{"compound": "Sn2Ca6ON", "space_group": "Fm-3m", "method": "DFT-r2SCAN", "L* value": 60, "CIELAB a*": -3, "CIE 1976 b* coordinate": -3, "CIE 1976 a,b chroma": 4}
{"compound": "Au5In3", "space_group": "Cmcm", "method": "DFT-r2SCAN", "L* value": 91, "CIELAB a*": 0.00, "CIE 1976 b* coordinate": 1, "CIE 1976 a,b chroma": 1}
{"compound": "InAu3Ba4", "space_group": "Pmm2", "method": "DFT-r2SCAN", "L* value": 74, "CIELAB a*": 0.00, "CIE 1976 b* coordinate": 16, "CIE 1976 a,b chroma": 16}
{"compound": "CuScB4", "space_group": "Pbam", "method": "DFT-r2SCAN", "L* value": 70, "CIELAB a*": 3, "CIE 1976 b* coordinate": 0.00, "CIE 1976 a,b chroma": 3}
{"compound": "PtRhNbTa", "space_group": "Pmmm", "method": "DFT-r2SCAN", "L* value": 83, "CIELAB a*": -2, "CIE 1976 b* coordinate": 4, "CIE 1976 a,b chroma": 4}
{"compound": "Sc2GeSb", "space_group": "Cmcm", "method": "DFT-r2SCAN", "L* value": 74, "CIELAB a*": -2, "CIE 1976 b* coordinate": 1, "CIE 1976 a,b chroma": 3}
{"compound": "AlIn3Au2Ca2", "space_group": "Cm", "method": "DFT-r2SCAN", "L* value": 80, "CIELAB a*": 1, "CIE 1976 b* coordinate": -5, "CIE 1976 a,b chroma": 5}
{"compound": "AuZr4C2As", "space_group": "P-6m2", "method": "DFT-r2SCAN", "L* value": 67, "CIELAB a*": -5, "CIE 1976 b* coordinate": -7, "CIE 1976 a,b chroma": 9}
{"compound": "Zr5Sb3O", "space_group": "P6_3/mcm", "method": "DFT-r2SCAN", "L* value": 76, "CIELAB a*": 6, "CIE 1976 b* coordinate": 6, "CIE 1976 a,b chroma": 8}
{"compound": "Pd8Mg2As", "space_group": "P4/mmm", "method": "DFT-r2SCAN", "L* value": 82, "CIELAB a*": 1, "CIE 1976 b* coordinate": 3, "CIE 1976 a,b chroma": 3}
{"compound": "Cu4Se3", "space_group": "Fd-3m", "method": "DFT-r2SCAN", "L* value": 50, "CIELAB a*": -16, "CIE 1976 b* coordinate": -14, "CIE 1976 a,b chroma": 21}
{"compound": "ScMnNi", "space_group": "Imma", "method": "DFT-r2SCAN", "L* value": 79, "CIELAB a*": 2, "CIE 1976 b* coordinate": 4, "CIE 1976 a,b chroma": 4}
{"compound": "Ni2Sr2Si", "space_group": "R-3m", "method": "r2SCAN+rVV10", "L* value": 70, "CIELAB a*": 9, "CIE 1976 b* coordinate": -4, "CIE 1976 a,b chroma": 10}
{"compound": "NiGe2", "space_group": "Fm-3m", "method": "DFT-r2SCAN", "L* value": 84, "CIELAB a*": -7, "CIE 1976 b* coordinate": 4, "CIE 1976 a,b chroma": 8}
{"compound": "Pd2DyGe", "space_group": "Pnma", "method": "DFT-r2SCAN", "L* value": 78, "CIELAB a*": -2, "CIE 1976 b* coordinate": 6, "CIE 1976 a,b chroma": 7}
{"compound": "Zn2OsSc3", "space_group": "Cmmm", "method": "DFT-r2SCAN", "L* value": 76, "CIELAB a*": -3, "CIE 1976 b* coordinate": 1, "CIE 1976 a,b chroma": 3}
{"compound": "In4AuRh5", "space_group": "P4/mmm", "method": "DFT-r2SCAN", "L* value": 78, "CIELAB a*": -3, "CIE 1976 b* coordinate": 5, "CIE 1976 a,b chroma": 6}
{"compound": "IrLaCa2", "space_group": "Pnma", "method": "DFT-r2SCAN", "L* value": 76, "CIELAB a*": 1, "CIE 1976 b* coordinate": 3, "CIE 1976 a,b chroma": 4}
{"compound": "AuBi2Se", "space_group": "R-3m", "method": "r2SCAN+rVV10", "L* value": 90, "CIELAB a*": -3, "CIE 1976 b* coordinate": -1, "CIE 1976 a,b chroma": 4}
{"compound": "BiZnZr6", "space_group": "Pm-3", "method": "DFT-r2SCAN", "L* value": 82, "CIELAB a*": -1, "CIE 1976 b* coordinate": 6, "CIE 1976 a,b chroma": 6}
{"compound": "Pt2CuSn", "space_group": "P4/mmm", "method": "DFT-r2SCAN", "L* value": 78, "CIELAB a*": 0.00, "CIE 1976 b* coordinate": 3, "CIE 1976 a,b chroma": 3}
{"compound": "AlSc7", "space_group": "Fm-3m", "method": "DFT-r2SCAN", "L* value": 78, "CIELAB a*": 1, "CIE 1976 b* coordinate": 11, "CIE 1976 a,b chroma": 12}
{"compound": "D019 Co3Pt", "space_group": "P63/mmc", "method": "DFT-r2SCAN", "L* value": 87, "CIELAB a*": -1, "CIE 1976 b* coordinate": 2, "CIE 1976 a,b chroma": 2}
{"compound": "Ga3Sc2", "space_group": "Fdd2", "method": "DFT-r2SCAN", "L* value": 78, "CIELAB a*": 1, "CIE 1976 b* coordinate": 7, "CIE 1976 a,b chroma": 7}
{"compound": "In11Mg", "space_group": "P4/mmm", "method": "DFT-r2SCAN", "L* value": 96, "CIELAB a*": 0.00, "CIE 1976 b* coordinate": 0.00, "CIE 1976 a,b chroma": 0.00}
{"compound": "InPt4Pd4", "space_group": "I4/mmm", "method": "DFT-r2SCAN", "L* value": 86, "CIELAB a*": 1, "CIE 1976 b* coordinate": 3, "CIE 1976 a,b chroma": 4}
{"compound": "ZnAuCuTi", "space_group": "F-43m", "method": "DFT-r2SCAN", "L* value": 70, "CIELAB a*": 7, "CIE 1976 b* coordinate": 2, "CIE 1976 a,b chroma": 7}
{"compound": "Zn3IrSc4", "space_group": "P4/mmm", "method": "DFT-r2SCAN", "L* value": 74, "CIELAB a*": 0.00, "CIE 1976 b* coordinate": 6, "CIE 1976 a,b chroma": 6}
{"compound": "Sn2LiSeS3", "space_group": "R-3m", "method": "DFT-r2SCAN", "L* value": 56, "CIELAB a*": -2, "CIE 1976 b* coordinate": -6, "CIE 1976 a,b chroma": 6}
{"compound": "Al2CuFe2", "space_group": "R-3m", "method": "DFT-r2SCAN", "L* value": 79, "CIELAB a*": -4, "CIE 1976 b* coordinate": 6, "CIE 1976 a,b chroma": 7}
{"compound": "SnAl2Ir2RhY3", "space_group": "Amm2", "method": "DFT-r2SCAN", "L* value": 75, "CIELAB a*": -1, "CIE 1976 b* coordinate": -5, "CIE 1976 a,b chroma": 5}
{"compound": "Y8As3TeSe4", "space_group": "R-3m", "method": "r2SCAN+rVV10", "L* value": 45, "CIELAB a*": -4, "CIE 1976 b* coordinate": -16, "CIE 1976 a,b chroma": 16}